Calculated properties

| formula | case | functional | remark | IR intensity increase ΔI per cell, as one line of the same peak height [km/mol] |
|---|---|---|---|---|
| α-cristobalite SiO2(101) with 4.9 single silanols per nm² | gain peak (mostly the O-H stretch of hydrogen-bonded OH bonded to Si; the lower in wavenumber of 2 such) in the infrared difference spectrum (after less before, reacting groups only, field normal to the surface, 20 cm-1 line width) of the step Hf-O-H* + ZnEt2 → Hf-O-ZnEt* + C2H6 (earlier: HfCl4 binds at O-H and loses Cl as HCl, then H2O replaces the grafted group's Cl with OH, releasing HCl (three times)), 1.6 nm² cell | r²SCAN+rVV10 | not checked against measurements; the product may have lower forms | 340 |
| otherwise H-terminated Si(110) | gain peak (mostly the Si-H stretch of SiH bonded to Si) in the infrared difference spectrum (after less before, reacting groups only, field normal to the surface, 20 cm-1 line width) of the step SiH2Cl* → SiH* + HCl(g) (at two bonded surface atoms (Si-SiH2Cl and Si-H)), 1.3 nm² surface cell | r²SCAN+rVV10 | not checked against measurements; the product may have lower forms | 8.4 |